elementary step Mo(cyclo[CCHCHCHCHCH])* → Mo* + cyclo[CCHCHCHCHCH]* over Mo5Si3(110) with Si termination
functional: rev-vdW-DF2
remark: DFT didn't follow the whole path; the saddle is mainly another motion than the bond's breaking
stretched Mo-C bond length in the TS geometry (bond breaking): 3.48 Å
magnitude of the TS imaginary frequency with the slab atoms held fixed: 46 cm⁻¹
Q_ads^TS (Bader, net): -0.36 e
ZPE correction to Ea,fwd: -0.02 eV

reaction MoH2(EtCp)2* + O* → MoH2(EtCp)* + cyclo[C(CH2CH3)(O)CHCHCHCH]* on Mo(110) precovered with 9.1 O per nm², surface cell area 1.75 nm²
functional: rev-vdW-DF2
remark: the barrier may be too low, as DFT didn't follow the whole path; DFT didn't follow the whole path
stretched Mo-C bond length in the TS geometry (bond breaking): 2.95 Å
length of the forming C-O bond in the transition state: 1.50 Å
magnitude of the TS imaginary frequency with the slab atoms held fixed: 52 cm⁻¹
Q_ads^TS (Bader, net): -1.69 e
ZPE correction to Ea,fwd: 0.07 eV